{"formula": "HfSiO4", "sg": "I41/amd", "case": "ion: Cu, by: interstitial, directions: 1", "xc": "r2SCAN (on a learned potential's structures, which DFT didn't relax again where its forces were small, with any size correction from that potential's own relaxations)", "interstitial Cu migration barrier along the lowest-energy path [eV]": 0.01}
{"formula": "TlYSe₂ (thallium yttrium selenide)", "sg": "P6₃/mmc", "xc": "HSE06+D3", "computed band-gap energy [eV]": 1.65}
{"formula": "Nb₂TeBr₃", "sg": "P1̄", "xc": "r2SCAN+D4", "volumetric mass density [g/cc]": 5.85}
{"formula": "La2CoSi", "sg": "P63/mmc", "xc": "r²SCAN", "volumetric mass density [g/cc]": 5.42, "decomposition energy (negative if stable) [meV atom⁻¹]": 58, "atomisation energy per atom [eV atom⁻¹]": 4.75, "N(E_F) [per eV per atom]": 0.71}
{"formula": "AlTiTe3Cl", "sg": "P2/m", "xc": "r2SCAN+D4", "computed band-gap energy [eV]": 0.00}
{"formula": "intermetallic CsPd₃", "sg": "R3̄", "xc": "r²SCAN", "formation energy from the elements [eV atom⁻¹]": 0.24}
{"formula": "La₂MnHfW₆O₂₄", "sg": "P1", "xc": "HSE06", "computed smallest direct band-gap energy E_g,dir [eV]": 4.53}
{"formula": "La₃B₃N", "sg": "R3m", "xc": "r²SCAN", "mean atomic volume [Å3/atom]": 19.7}
{"formula": "Gd₇GaNbV₇O₃₂", "sg": "Cm", "xc": "HSE06", "formation energy from the elements [eV atom⁻¹]": -2.97}
{"formula": "CdGa2Se4", "sg": "R3", "xc": "r2SCAN+rVV10", "modulus of rigidity (G) [GPa]": 17, "Young's modulus [GPa]": 44}
{"formula": "CuAlP2Se6", "sg": "R3", "xc": "r²SCAN", "computed band-gap energy [eV]": 1.72}
{"formula": "(113)-oriented intermetallic Y₂RuIr surface", "sg": "P4/mmm", "xc": "r²SCAN", "γ_surf [J m⁻²]": 1.80}